Calculated properties

| compound | space group | system | theory | remark | result |
|---|---|---|---|---|---|
| schafarzikite-type ZnSb<sub>2</sub>O<sub>4</sub> | - | V<sub>O</sub>, site 8h at 0.14 0.4 0 | r2SCAN with HSE06 band edges | further charges may be stable | zero-phonon line energy E<sub>ZPL</sub> for capture of a hole by the defect with charge 0 2.04 eV; Franck–Condon relaxation energy on hole trapping by the 0 charge state 0.66 eV; mean phonon energy E<sub>ph</sub> for capture of a hole by the 0 charge state 43 meV; lower bound on the Huang–Rhys factor S for hole capture in charge state 0 15.5; classical barrier for nonradiative hole capture in charge state 0 0.71 eV; free-to-bound emission peak (radiative hole capture, initial q = 0) 1.37 eV |
| HfOS | P2<sub>1</sub>3 | Hf<sub>i</sub> | r2SCAN with HSE06 band edges | further charges may be stable | ZPL of the conduction-band-to-defect transition (initial charge state +3) 2.02 eV; reorganization energy for electron capture by the q = +3 defect 0.40 eV; free-to-bound emission peak (radiative electron capture, initial q = +3) 1.62 eV; luminescence band width at 300 K for capture of an electron by the defect with charge +3 0.39 eV |